Calculated properties

Calculations on PdAlCr4S8 (space group I-4m2) with r2SCAN yield a distance to the next valence band of its spin of 0.00 eV.
Calculations on trigonal Bi4MgTe7 (space group P-3m1) with HSE06 yield a computed least direct gap of 0.98 eV, a computed band gap with spin-orbit coupling of 0.07 eV and a computed least direct gap with spin-orbit coupling of 0.07 eV.
With r²SCAN+rVV10, we obtain for monoclinic AgIn2Po3At (space group Cm) a volume of 38.7 Å³/atom.
With r²SCAN+rVV10, we obtain for monoclinic ordered Cs0.5Rb0.5BeBr3 (space group C2/c) an electron density of states mass of 0.43 m_e, an effective density of conduction states at 300 K of 7e+18 per cm³, a distance to the next conduction band of 0.35 eV, a hole mass of 4.1 m_e, a hole density of states mass of 6.3 m_e and an effective density of valence states at 300 K of 3.9e+20 per cm³.
With r2SCAN, we obtain for RbAtF2 (space group R-3m) an electron density of states mass of 0.88 m_e, an effective density of conduction states at 300 K of 2.1e+19 per cm³, a distance to the next conduction band of 2.76 eV, a hole mass of 2.3 m_e, a hole density of states mass of 5.0 m_e and an effective density of valence states at 300 K of 2.8e+20 per cm³.
Calculations on Ba2LaAlS5 (space group Cmc21) with r²SCAN+rVV10 yield an electrons per atom (filled shells, S 3p) of 5.0 and a band centre from the valence band top (filled shells, S 3p) of -1.34 eV.
Calculations on hexagonal Ta3GeB2 (space group P63/mmc) with r2SCAN yield a states at Fermi level with spin-orbit coupling of 0.38 per eV per atom.
Calculations on trigonal KCeHgCl6 (space group P-31c) with r²SCAN+rVV10 yield a quadrupole coupling size (Cl) of 13.7 MHz and a highest NQR line (Cl) of 7.35 MHz.
Calculations on tetragonal Rb4AuBrCl2 (space group I4/mmm) with r²SCAN+rVV10 yield a computed least direct gap of 4.08 eV and a computed band gap with spin-orbit coupling of 3.79 eV.
Calculations on orthorhombic VCr5Ir6 (space group Immm) with r2SCAN yield an elastic constant (C44) of 178 GPa, an elastic constant (C55) of 199 GPa and an elastic constant (C66) of 181 GPa.
With r2SCAN, we obtain for Mo5Pt4 (space group I4/mmm) a nearest neighbours (Mo–Mo) of 2.70 Å and a nearest neighbours (Mo–Pt) of 2.75 Å.
Calculations on monoclinic Ca3Zn4Al7 (space group C2/m) with r2SCAN yield a permittivity at 633 nm (ε1) of -5.1 and a permittivity at 633 nm (ε2) of 25.